Computed values

## InB3N4 (space group #215)
r2SCAN meta-GGA results
highest Γ-point phonon frequency of the simulation cell: 1016 cm^-1
formation energy referenced to the F-43m phases of BN and InN: 743.3 meV/atom

## CsRbGeBrCl3 (space group #44)
PET-MAD-S 1.6 (machine-learned potential) results
highest Γ-point phonon frequency of the simulation cell: 200.9 cm^-1

## Ba2ZrSnO6 (space group R-3)
r2SCAN meta-GGA results
highest Γ-point phonon frequency of the simulation cell: 776.2 cm^-1

## Fr4K2IBr5 (space group #8)
r2SCAN meta-GGA results
highest Γ-point phonon frequency of the simulation cell: 122.2 cm^-1
formation energy referenced to the P-3m1 phases of Fr2KI3 and Fr2KBr3: 2.882 meV/atom

## Zn2Si2Sb3As (space group #5)
r2SCAN meta-GGA results
highest Γ-point phonon frequency of the simulation cell: 358.9 cm^-1
formation energy referenced to the I-42d phases of ZnSiAs2 and ZnSiSb2: 16.36 meV/atom

## tungsten trioxide (space group #129), (100) in-plane biaxial strain of -1.2%
DFT (PBEsol) results
highest Γ-point phonon frequency of the simulation cell: 1043 cm^-1
ΔE vs. the undeformed cell: 3.225 meV/atom
half-trace of the in-plane stress tensor (compression negative): -3.171 GPa

## La2SSeH2 (space group #164)
r2SCAN meta-GGA results
highest Γ-point phonon frequency of the simulation cell: 1081 cm^-1

## Sr3CaAu4As4 (space group #12)
r2SCAN meta-GGA results
highest Γ-point phonon frequency of the simulation cell: 201.0 cm^-1

## Na4Br3I (space group I-42m)
r2SCAN meta-GGA results
highest Γ-point phonon frequency of the simulation cell: 181.8 cm^-1

## CsGeFBr2 (space group #11)
PET-MAD-S 1.6+D3(BJ) (machine-learned potential) results
highest Γ-point phonon frequency of the simulation cell: 499.6 cm^-1

## La2MnO4 (space group #139), under an applied pressure of 16 GPa
r2SCAN meta-GGA results
highest Γ-point phonon frequency of the simulation cell: 707.1 cm^-1
largest local magnetic moment (spin contribution): 2.559 Bohr magnetons

## GaAlBSb3 (space group #44)
MACE-MPA-0 (machine-learned potential) results
highest Γ-point phonon frequency of the simulation cell: 397.4 cm^-1

## BeZnSe2 (space group #122)
r2SCAN+D4 results
highest Γ-point phonon frequency of the simulation cell: 520.7 cm^-1

## Na5Li3O4 (space group #215)
PBEsol+D3(BJ) results
highest Γ-point phonon frequency of the simulation cell: 461.2 cm^-1

## HgZn4Te4S (space group #82)
DFT (PBEsol) results
highest Γ-point phonon frequency of the simulation cell: 282.7 cm^-1
formation energy referenced to the I-4 phases of HgZn4S5 and HgZn4Te5: 11.88 meV/atom
hole conductivity effective mass (directional harmonic mean): 0.187 mₑ

## RuGa3 (space group P42/mnm)
PET-OMat-S+D3(BJ) (machine-learned potential) results
highest Γ-point phonon frequency of the simulation cell: 313.6 cm^-1

## lithium tetraiodoaluminate (space group #82)
r2SCAN meta-GGA results
highest Γ-point phonon frequency of the simulation cell: 344.6 cm^-1

## chalcopyrite CuGaS2 (space group I-42d)
PET-OMat-S (machine-learned potential) results
highest Γ-point phonon frequency of the simulation cell: 342.2 cm^-1

## AgBiSeF2 (space group #63)
HSE06 hybrid DFT results
highest Γ-point phonon frequency of the simulation cell: 380.5 cm^-1

## FeCo2PtB2 (space group #42)
PET-OMat-S (machine-learned potential) results
highest Γ-point phonon frequency of the simulation cell: 534.8 cm^-1

## Ba2CaSrTaNbO9 (space group #156)
DFT (PBEsol) results
highest Γ-point phonon frequency of the simulation cell: 840.7 cm^-1

## CoCu5 (space group #12)
SevenNet-l3i5 (machine-learned potential) results
highest Γ-point phonon frequency of the simulation cell: 279.8 cm^-1

## calcium bismuthide (space group #164)
DFT (PBEsol) results
highest Γ-point phonon frequency of the simulation cell: 172.9 cm^-1

## Zn2Cd2SeTe3 (space group #38)
DFT (PBEsol) results
highest Γ-point phonon frequency of the simulation cell: 186.1 cm^-1

## Sc2InAlGa2N6 (space group Pm)
r2SCAN meta-GGA results
highest Γ-point phonon frequency of the simulation cell: 687.7 cm^-1
formation energy referenced to the Pm phases of Sc2InGa3N6 and Sc2InAl3N6: 8.269 meV/atom

## Sc2SiO2 (space group #139)
MACE-MPA-0 (machine-learned potential) results
highest Γ-point phonon frequency of the simulation cell: 655.1 cm^-1

## Sr2TaNbO7 (space group #8)
HSE06 hybrid DFT results
highest Γ-point phonon frequency of the simulation cell: 891.5 cm^-1
formation energy referenced to the C2/m phases of Sr2Nb2O7 and Sr2Ta2O7: 0.263 meV/atom

## Ag2CdSiSe2S2 (space group #7)
HSE06 hybrid DFT results
highest Γ-point phonon frequency of the simulation cell: 512.6 cm^-1
formation energy referenced to the Pmn21 phases of Ag2CdSiS4 and Ag2CdSiSe4: 1.072 meV/atom

## chalcopyrite CuTlSe2
r2SCAN meta-GGA results
highest Γ-point phonon frequency of the simulation cell: 191.2 cm^-1

## MgInIBrCl (space group #47)
DFT (PBEsol) results
highest Γ-point phonon frequency of the simulation cell: 346.2 cm^-1

## CsRbNaP (space group #186)
HSE06 hybrid DFT results
highest Γ-point phonon frequency of the simulation cell: 177.7 cm^-1

## ZnCdSe2 (space group #8)
Stillinger-Weber (force field) results
highest Γ-point phonon frequency of the simulation cell: 316.4 cm^-1